First-principles data

## NbMo2 (P-3m1)
mBEEF results
remark: doubtful: it includes the strain energy of another functional's geometry
enthalpy of formation: -0.10 eV per atom

## Sc2NbZn (P4/mmm, tetragonal)
DFT-PBEsol results
enthalpy of formation: -0.09 eV per atom

## Ge5Se3S3 (Cm, monoclinic)
PET-OMat-S (machine-learned potential) results
enthalpy of formation: -0.20 eV per atom

## BaInGaO4 (Imma, orthorhombic)
DFT-PBEsol results
enthalpy of formation: -1.99 eV per atom

## LiBaAlF6 (P312, trigonal)
vdW-DF-C09 results
remark: doubtful: it includes the strain energy of another functional's geometry
enthalpy of formation: -3.70 eV per atom

## Ta3WN4 (C2, monoclinic)
r2SCAN+SOC results
enthalpy of formation: -1.01 eV per atom

## BiAlTe3 (P21/m, monoclinic)
DFT-HSE06 results
remark: doubtful: it includes the strain energy of another functional's geometry
enthalpy of formation: -0.34 eV per atom

## Ca3Ag3AsSb2 (P-62m, hexagonal)
DFT (LDA) results
remark: doubtful: it includes the strain energy of another functional's geometry
enthalpy of formation: -0.73 eV per atom

## Ni3Sn-type La3Al (P63/mmc)
DFT (LDA) results
remark: doubtful: it includes the strain energy of another functional's geometry
enthalpy of formation: -0.19 eV per atom

## La5NO2Se2S2 (C2/m)
SevenNet-0 (machine-learned potential) results
enthalpy of formation: -2.50 eV per atom

## Mg4PdAl (I422, tetragonal)
MACE-MPA-0 (machine-learned potential) results
enthalpy of formation: -0.31 eV per atom

## ordered Ba1.5Sr0.5Si3 (Amm2, orthorhombic)
PET-OMat-S (machine-learned potential) results
enthalpy of formation: -0.38 eV per atom